First-principles data

We ran HSE on a W-on-As substitution ($\mathrm{W_{As}}$) in monoclinic As$_2$Se$_3$ (P2$_1$/c, no. 14) (4e Wyckoff site, 3 Se neighbours, mean distance 2.43 Å) and found that its nearest-neighbour W–Se distance, charge state +2 is 2.30 Å, its W displacement from the ideal lattice site, charge state +2 is 0.84 Å, its nearest-neighbour W–Se distance, charge state +1 is 2.34 Å, its W displacement from the ideal lattice site, charge state +1 is 0.47 Å, its nearest-neighbour W–Se distance, charge state 0 is 2.40 Å and its W displacement from the ideal lattice site, charge state 0 is 0.90 Å.